Computed values

Calculations on the strontium zinc oxide SrZnO2 (P3121) (at 300 K) with r2SCAN yield a frequency below which heat is carried in 100 nm grains (50%) of 79 cm-1 and a frequency below which heat is carried in 100 nm grains (90%) of 171 cm-1.
With r2SCAN+rVV10, we obtain for Sr3Te2Se (P-3m1) (at 600 K) a frequency below which heat is carried in 100 nm grains (50%) of 62 cm-1 and a frequency below which heat is carried in 100 nm grains (90%) of 107 cm-1.
With r2SCAN+rVV10, we obtain for CrSiTe3 (R-3) (at 600 K) a frequency below which heat is carried in 100 nm grains (50%) of 50 cm-1 and a frequency below which heat is carried in 100 nm grains (90%) of 82 cm-1.
With r2SCAN, we obtain for the lutetium zirconium oxide Lu4Zr3O12 (P1) (at 600 K) a frequency below which heat is carried in 100 nm grains (50%) of 53 cm-1 and a frequency below which heat is carried in 100 nm grains (90%) of 263 cm-1.
Calculations on Ca2Ge3O8 (C2/m) (at 600 K) with r2SCAN yield a frequency below which heat is carried in 100 nm grains (50%) of 88 cm-1 and a frequency below which heat is carried in 100 nm grains (90%) of 327 cm-1.
With r2SCAN, we obtain for Li3BP2O8 (P-1) (at 300 K) a frequency below which heat is carried in 100 nm grains (50%) of 80 cm-1 and a frequency below which heat is carried in 100 nm grains (90%) of 335 cm-1.
Calculations on the bismuth iron selenide BiFeSe (Pbca) (at 300 K) with r2SCAN yield a frequency below which heat is carried in 100 nm grains (50%) of 38 cm-1 and a frequency below which heat is carried in 100 nm grains (90%) of 66 cm-1.
With r2SCAN, we obtain for the yttrium manganese tin sulfide Y6MnSn2S14 (P3) (at 600 K) a frequency below which heat is carried in 100 nm grains (50%) of 38 cm-1 and a frequency below which heat is carried in 100 nm grains (90%) of 123 cm-1.